First-principles data

* RhNi2Ag3O6 (C2/m, #12): r2SCAN+U magnetisation 0.17 T, spin polarisation at Fermi level 100 %
* EuPd2(SO4)4 (C2/m): r2SCAN magnetisation 0.18 T, spin polarisation at Fermi level 100 %
* MnF5 (Pnma, #62): r2SCAN+U+rVV10 magnetisation 0.30 T
* Fe6TiSi6 (P6/mmm, #191): r2SCAN magnetisation 0.023 T, spin polarisation at Fermi level -25 %